bare Pnma-NiSi(010) (shortest cell edge along b), surface Si atom (bonded to 4 Ni, and to O of the adsorbate; 0.1 Å above the adsorbate-free surface's top heavy atom) beside intact adsorbed W(CO)6, coverage 0.89 per nm² | r2SCAN on r2SCAN+rVV10 geometries (remark: the thin slab distorts; the surface is metastable, as it has a lower form; a bond of the surface opens) | Bader charge of Si (ground state): 0.99 e | Bader charge of Si (with the core hole, counting its charge): 0.29 e